Computed values

Compound	Symmetry	Case	Method	Remark	Result	measured
SbIn	C2/m	-	DFT (PBEsol)	-	lowest zone-center optical phonon frequency (negative if imaginary) 11.19 1/cm	-
orthorhombic YLuZr₂O₇	Imma, orthorhombic	-	MACE-MPA-0 (machine-learned potential)	-	lowest zone-center optical phonon frequency (negative if imaginary) -59.62 1/cm	-
rutile ruthenium dioxide	-	ε_[001] = +0.5%, uniaxial	GFN1-xTB (tight binding)	-	lowest zone-center optical phonon frequency (negative if imaginary) 151.4 1/cm	-
trigonal HfWN	P31m, trigonal	-	DFT-LDA	-	lowest zone-center optical phonon frequency (negative if imaginary) 108.7 1/cm	-
Sb2Se2Te	-	sheet, +1.5% biaxial strain in its plane	MACE-MPA-0 (machine-learned potential)	-	lowest zone-center optical phonon frequency (negative if imaginary) 45.65 1/cm	-
tetragonal Pb₂AlNbO₆	P4/mmm, tetragonal	(001) biaxial strain, ε = +1%	DFT (PBE)	-	lowest zone-center optical phonon frequency (negative if imaginary) -146.9 1/cm	-
rhombohedral tin telluride	R3̄m, rhombohedral	keeping the GeTe lattice	PET-OMat-S (machine-learned potential)	-	lowest zone-center optical phonon frequency (negative if imaginary) 75.69 1/cm	-
tetragonal Pb₂BiTaO₆	P4/mmm, tetragonal	-	SevenNet-0 (machine-learned potential)	-	lowest zone-center optical phonon frequency (negative if imaginary) -249.1 1/cm	-
monoclinic zinc tetraphosphide	P2₁/c, monoclinic	-	DFT (PBEsol)	-	lowest zone-center optical phonon frequency (negative if imaginary) 24.75 1/cm	-
SiSb2	Pa-3	-	PET-OMAD-S (machine-learned potential)	-	lowest zone-center optical phonon frequency (negative if imaginary) 48.83 1/cm	-
rhombohedral AlBN₂	R3m, rhombohedral	-	MACE-MPA-0 (machine-learned potential)	-	lowest zone-center optical phonon frequency (negative if imaginary) 295.9 1/cm	-
rhombohedral Ge₃N₂	R3̄m, rhombohedral	-	PET-MAD-S 1.6 (machine-learned potential)	-	lowest zone-center optical phonon frequency (negative if imaginary) -176.7 1/cm	-
rhombohedral NbCu₅	R3̄c, rhombohedral	-	MACE-MPA-0 (machine-learned potential)	-	lowest zone-center optical phonon frequency (negative if imaginary) 59.38 1/cm	-
monoclinic Y₂GaAlN₄	P2/m, monoclinic	-	PET-OMAD-S (machine-learned potential)	-	lowest zone-center optical phonon frequency (negative if imaginary) 69.34 1/cm	-
orthorhombic NbSi₂O₆	C222, orthorhombic	-	DFT (PBE)	-	lowest zone-center optical phonon frequency (negative if imaginary) 39.16 1/cm	-
B2 ScRu	-	ε_[001] = -1.2%, uniaxial	DFT (PBE)	-	lowest zone-center optical phonon frequency (negative if imaginary) 209.9 1/cm	-
rhombohedral ReCu₂Cl₆	R3̄, rhombohedral	-	rVV10	not the ground state	lowest zone-center optical phonon frequency (negative if imaginary) 55.31 1/cm	-
tetragonal BaO2	I4/mmm	+2% uniaxial strain along [100]	DFT (PBEsol)	-	lowest zone-center optical phonon frequency (negative if imaginary) 141.1 1/cm; mean electronic dielectric constant ε∞ 3.670; orientationally averaged refractive index in the long-wavelength limit 1.916	unstrained BaO2 (I4/mmm): refractive index = 1.85 (at 589 nm, greatest principal value)
trigonal BaCa₂S₃	P3̄m1, trigonal	-	PET-OMat-S (machine-learned potential)	-	lowest zone-center optical phonon frequency (negative if imaginary) 83.21 1/cm	-
orthorhombic ordered Hf₀.₅Zr₀.₅O₂	Cmmm, orthorhombic	-	DFT (PBEsol)	-	lowest zone-center optical phonon frequency (negative if imaginary) 109.8 1/cm; mean electronic dielectric constant ε∞ 4.934; orientationally averaged refractive index in the long-wavelength limit 2.221	-
tetragonal Ba₄PbZr₅O₁₅	P4/mmm, tetragonal	-	MACE-MPA-0 (machine-learned potential)	-	lowest zone-center optical phonon frequency (negative if imaginary) -93.33 1/cm	-
hexagonal In₂GaAlO₆	P6̄m2, hexagonal	ε_[0001] = -0.8%, uniaxial	DFT (PBE)	-	lowest zone-center optical phonon frequency (negative if imaginary) 86.15 1/cm; mean electronic dielectric constant ε∞ 4.274; orientationally averaged refractive index in the long-wavelength limit 2.067	-
orthorhombic ordered W₀.₂₅Mo₀.₇₅S₂	Pmm2, orthorhombic	-	PET-OMat-S+D3(BJ) (machine-learned potential)	-	lowest zone-center optical phonon frequency (negative if imaginary) 26.04 1/cm	-
tetragonal CdSc₂S₄	I4̄, tetragonal	-	WC	-	lowest zone-center optical phonon frequency (negative if imaginary) 66.71 1/cm	-